Calculated properties

According to BEEF-vdW, a (10-10) film of CoAuSn4 (about 8 Å thick ({211} on the underlying cubic axes)) has a DOS near E_F (about ±0.2 eV) of 0.603 states/eV per atom.
According to r²SCAN, a neutral Ti vacancy (next to 3 N) in rhombohedral Ti₅Al₂CN₂ (space group R3̄m, No. 166) (cell size N_atoms = 40) has a DOS near E_F (about ±0.4 eV) of 0.413 states/eV per atom.
According to SG4, the (100) surface of BaMgPtGe2 (space group I-4m2) (8.8 Å film) has a DOS near E_F (about ±0.2 eV) of 0.506 states/eV per atom.
According to SevenNet-l3i5 (machine-learned potential), monoclinic Cu₂TlInTe₄ (space group C2, No. 5) has an E_mix (ref. CuInTe₂ and CuTlTe₂, both I4̄2d) of -4.053 meV/atom.